First-principles data

When a (101)-oriented surface of Rh2IrTa3 in P4/mmm (t_film = 8.3 Å) is calculated with r²SCAN, the nearest-neighbor distance averaged over all atoms is 2.679 Å, the separation of the film's two opposite outermost atomic planes is 7.118 Å and the minimum distance between any two atoms is 2.623 Å. When Ga3Al2B10P15 in P1 (far pair) is calculated with r2SCANh, the theoretical largest gap near E_F is 1.423 eV and the theoretical HOMO-LUMO gap is 1.423 eV. When La2AgZn4Ge3 in C222 is calculated with HISS, the average DOS within approximately ±0.4 eV of the Fermi level is 0.192 states/eV per atom. We ran r²SCAN on neutral V(Sn) in SnGa2MgO6 in P-3m1 (40 atoms/cell) and found that its average displacement of first-nearest-neighbor atoms away from the defect site is 0.211 Å and its largest displacement magnitude among host-lattice atoms is 0.212 Å.